DFT results

[r²SCAN] Ga2AlB2P5 [Cm], S(P) (site 5 of 5), dopant: S, 10%: cell parameter a = 11.91 Å, unit-cell parameter b = 3.695 Å, cell length c = 8.776 Å, avg. dopant–NN distance (3 neighbors) = 2.112 Å, volume change per atom = 1.940 %
[r²SCAN] Zr2BiAs [P63/mmc], In(Bi), site fraction 1/8: cell parameter a = 3.944 Å, cell length c = 13.70 Å, avg. dopant–NN distance (6 neighbors) = 3.037 Å, volume change per atom = -0.277 %
[r²SCAN] Sr5Ga5Bi [P-6m2]: cell parameter a = 5.798 Å, cell length c = 10.55 Å
[r²SCAN] TiS2I2, atomically thin sheet: cell parameter a = 7.184 Å, unit-cell parameter b = 11.90 Å, vertical distance between the top and bottom atoms = 3.845 Å
[r²SCAN] bcc Fe, Ag(Fe), site fraction 1/32: cell parameter a = 2.878 Å, avg. dopant–NN distance (8 neighbors) = 2.577 Å, volume change per atom = 1.412 %
[r²SCAN] MgTiPt6 [P4/mmm], Nb(Ti), site fraction 1/4: cell parameter a = 3.932 Å, cell length c = 7.837 Å, avg. dopant–NN distance (12 neighbors) = 2.765 Å, volume change per atom = 0.571 %
[r²SCAN] D019 Fe3Ga [P63/mmc], Mg substituting for Fe, 1 in 18: cell parameter a = 5.196 Å, cell length c = 4.248 Å, avg. dopant–NN distance (12 neighbors) = 2.653 Å, volume change per atom = 2.537 %
[r²SCAN] Ti2IrPtCu2Al2 [P-4m2]: cell parameter a = 4.309 Å, cell length c = 6.073 Å
[r²SCAN] Ca2Pt2In3Ga [Cm], Y(Ca) (next to 3 Ga, 7 In and 3 Pt), site fraction 1/8: cell parameter a = 10.45 Å, unit-cell parameter b = 4.398 Å, cell length c = 7.549 Å, avg. dopant–NN distance (13 neighbors) = 3.284 Å, volume change per atom = -0.400 %
[r²SCAN] Mg2Zn2SeTe3 [P1]: cell parameter a = 4.354 Å, unit-cell parameter b = 7.525 Å, cell length c = 7.611 Å
[r²SCAN] InGaZnO4 [R3m]: cell parameter a = 3.319 Å, cell length c = 25.81 Å, density = 6.351 g/cm3, nearest-neighbor distance averaged over all atoms = 1.986 Å, shortest interatomic distance d_min = 1.916 Å [lab value: InGaZnO4 (R-3m): density = 6.1 g/cm³ (single crystal, epitaxial film, X-ray reflectivity)]
[r²SCAN] wurtzite-stannite Cu2CdGeS4, Au(Cd), dopant: Au, 12.5%: cell parameter a = 7.684 Å, unit-cell parameter b = 6.523 Å, cell length c = 6.292 Å, avg. dopant–NN distance (4 neighbors) = 2.507 Å, volume change per atom = -0.411 %
[r²SCAN] 2H-CuAlO2 [P63/mmc], Fe substituting for Cu, 1 in 8: cell parameter a = 2.842 Å, cell length c = 11.33 Å, avg. dopant–NN distance (2 neighbors) = 1.873 Å, volume change per atom = 0.164 %
[HSE] Cu2SiS3 [Cmc21], Pd(Cu), site fraction 1/12: cell parameter a = 6.451 Å, unit-cell parameter b = 11.02 Å, cell length c = 6.077 Å, avg. dopant–NN distance (4 neighbors) = 2.496 Å, volume change per atom = 0.744 %
[r2SCAN+rVV10] SnGe4S4Se [Cm]: cell parameter a = 6.624 Å, unit-cell parameter b = 3.825 Å, cell length c = 17.33 Å
[r²SCAN] MgZrCo4 [F-43m], Sn(Mg), site fraction 1/4: cell parameter a = 6.885 Å, avg. dopant–NN distance (16 neighbors) = 2.913 Å, volume change per atom = 0.638 %